Calculated properties

formula, symmetry, system, method, remark, me* [m_e], measured
MoSeTe, P63mc, -, vdW-DF-cx, -, 0.55, -
In2GaAlO6 (indium gallium aluminum oxide), No. 187, under uniaxial strain of +0.8% in the [0001] direction, PBE, -, 0.22, -
orthorhombic MgSiN2, Pna21, +2% biaxial strain in the (010) plane, PBEsol, -, 0.34, -
LaSbO3, No. 11, -, RPBE, -, 2.12, -
alpha-quartz SiO2, -, (11-20)-plane biaxial strain: +1.5%, PBEsol, -, 0.51, "SiO2 (amorphous): electron mass = 0.5 m_e (film, tunnelling effective mass, thermally grown thin oxide, Fowler-Nordheim tunnelling)"
Pb2HfTiO6 (lead hafnium titanium oxide), No. 107, (100)-plane biaxial strain: +2%, r²SCAN, -, 0.61, -
Ag4FCl3, No. 123, (110)-plane biaxial strain: +0.5%, PBEsol, -, 0.28, -
YGe2TaO6, No. 225, -, PBEsol, -, 0.28, -
LaYGa2O6, R32, at 5 GPa, PBEsol, -, 0.50, -
Pb3Ti2O7 (lead titanium oxide), No. 139, at the lattice parameters of Pb3Zr2O7, LAK, -, 0.95, -
BaLiTeF, No. 129, -, LDA, -, 0.48, -
B4N3P, No. 187, -, r²SCAN+D3(BJ), doubtful: the gap is so narrow that the bands may be inverted, 0.04, -
Sn2Si3C5, No. 160, -, PBE, -, 0.33, -
GeSi2O6, No. 5, sheared by +4.5% between the [100] and [010] axes, GLLB-SC, -, 0.60, -
Hf3ZrO8 (hafnium zirconium oxide), No. 38, -, r²SCAN, -, 0.95, -
Ga2AlP2Sb, Imm2, -, LDA, -, 0.17, -